Formula, System, Theory, Remark, Result
reaction Cu(hfac)2* → Cu(hfac)* + hfac* on Al/Cu-terminated θ-CuAl2(101), hfac: hexafluoroacetylacetonate, RPBE//rev-vdW-DF2, this method puts whole depositions too far uphill; a bond is so stretched that an adsorbate may be little more than its pieces; the surface itself rearranges, "surface reaction energy ΔE, each adsorbate in its own cell -0.45 eV"
the reaction CH3OH* + Br* → CH3O* + HBr* on Mo(321) precovered with 6.3 Br per nm², 1.11 nm² cell, RPBE//rev-vdW-DF2, not checked against measurements, "surface reaction energy ΔE, each adsorbate in its own cell 0.33 eV"
surface decomposition of AlClI2* to AlClI* + I* on the Al termination of Ni2Al3(10-11), -, r2SCAN+rVV10//rev-vdW-DF2, this method puts whole depositions too far uphill, "surface reaction energy ΔE, each adsorbate in its own cell -0.01 eV"
"*HCOOH → *COOH + *H on PF3*-precovered Ir(111), 2.9 PF3* nm⁻²", periodic surface cell of 1.03 square nanometres, RPBE//rev-vdW-DF2, not checked against measurements, "surface reaction energy ΔE, each adsorbate in its own cell -0.63 eV"
the reaction CH2CNCH2* → CH2NCCH* + H* on Al/Cu-terminated η2-CuAl(001) (axes b < c < a), -, optB88-vdW//rev-vdW-DF2, not checked against measurements, "surface reaction energy ΔE, each adsorbate in its own cell 0.31 eV"
reaction Al(N(CH3)2)(iPr-amd)* → Al(N(CH3)2)* + iPr-amd* on Al-terminated NiAl(100), "iPr-amd: N,N'-diisopropylacetamidinate", rev-vdW-DF2, this method puts whole depositions too far uphill, "surface reaction energy ΔE, each adsorbate in its own cell -0.58 eV"
reaction Zr(CH3CH(CH2)CH3)Cp2Cl* → Zr(CH3C(CH2)CH3)Cp2Cl* + H* on Al-terminated D023-ZrAl3(110), -, RPBE//rev-vdW-DF2, this method puts whole depositions too far uphill, "surface reaction energy ΔE, each adsorbate in its own cell 0.37 eV"
*CH2C(O)CHC(O)O → *CH2C(O)CHCO + *O over Pt(111), -, rev-vdW-DF2, not checked against measurements, "surface reaction energy ΔE, each adsorbate in its own cell 0.17 eV"
the reaction cyclo[CH(SiI)CHCHCHCH]* → (Cp)* + SiI* on Mo/Si-terminated tetragonal MoSi2(110), -, rev-vdW-DF2, not checked against measurements, "surface reaction energy ΔE, each adsorbate in its own cell 0.30 eV"
reaction Al(CH3)3* → Al(CH3)2* + CH3* on Al-terminated RuAl(100) precovered with 2.5 acac per nm², "1.61 nm² cell, acac: acetylacetonate", r2SCAN+rVV10//rev-vdW-DF2, this method puts whole depositions too far uphill, "surface reaction energy ΔE, each adsorbate in its own cell 0.28 eV"
otherwise H-covered Ge(001)-2×1, "reaction I* + H* → HI(g) (recombinative desorption) at the two atoms of one dimer (Ge-I and Ge-H), 2.56 nm² cell", HSE06-D3(BJ)//r2SCAN+rVV10 with a ωB97M-V cluster correction, not checked against measurements, "overall reaction energy, products separated 2.51 eV"